Simulation summary

RPBE ΔSCF on r2SCAN+rVV10 geometries run on Ir(111) with one fcc-bound O atom per four top-layer Ir atoms (2×2 periodicity), surface Ir atom (bonded to 9 Ir, and to O of the adsorbate; 1.2 Å below the adsorbate-free surface's top heavy atom) beside reacted AlMe2(OiPr) (split into C4H10AlO (on Ir and O) and CH3 (on O)), 0.98 nm⁻² coverage (remark: its lab check passed, but had no case like this; other products may be lower) finished: BE(Ir 4f7/2) relative to the Fermi edge with single-line experimental calibration = 60.77 eV, ΔBE(Ir 4f7/2) vs. the substrate peak = -0.04 eV